Computed values

1. gaseous WO(OH), name: hydroxooxotungsten: ωB97M-V//ωB97X-D3(BJ) (remark: a ground state's spin is unsure) W 6s character of the excess-electron orbital in the relaxed anion 69 %, W 5d character of the excess-electron orbital in the relaxed anion 23 %, added-electron orbital character not attributable to occupied free-atom shells (geometry-optimized anion) 5 %, RMS radius of the excess-electron orbital in the relaxed anion 2.1 Å
2. gaseous W(NH2), name: amidotungsten: ωB97M-V//ωB97X-D3(BJ) W 6s character of the excess-electron orbital in the relaxed anion 77 %, W 5d character of the excess-electron orbital in the relaxed anion 7 %, added-electron orbital character not attributable to occupied free-atom shells (geometry-optimized anion) 14 %, RMS radius of the excess-electron orbital in the relaxed anion 2.5 Å
3. gaseous WF, name: tungsten monofluoride: ωB97M-V//ωB97X-D3(BJ) W 6s character of the excess-electron orbital in the relaxed anion 84 %, W 5d character of the excess-electron orbital in the relaxed anion 4 %, added-electron orbital character not attributable to occupied free-atom shells (geometry-optimized anion) 10 %, RMS radius of the excess-electron orbital in the relaxed anion 2.3 Å